CoPt3O6 [Cmmm] was studied in r2SCAN+U, where its largest local moment equals 2.66 μ_B, its μ_0M_s equals 0.00 T and its energy by which FM order is favored over the best competing order equals -4 meV per magnetic atom.
Rb2Zr3Te6 [C2/m] was studied in r2SCAN+rVV10, where its ρ_calc equals 5.29 g/cc, its energy above the lowest-energy combination of other phases equals 0 meV/atom, its crystal binding energy relative to isolated atoms equals 4.31 eV per atom and its electronic density of states at the Fermi level N(E_F) equals 0.45 per eV per atom.